Calculated properties

Q: What does optB86b-vdW give for ScMnNi2 (space group P4/mmm)?
A: The magnetic moment per atom is 0.99 μB per atom.

Task: estimate the r²SCAN+rVV10 result for WVTe4 (space group P-6m2).
Answer: magnetic moment per atom 0.17 μB per atom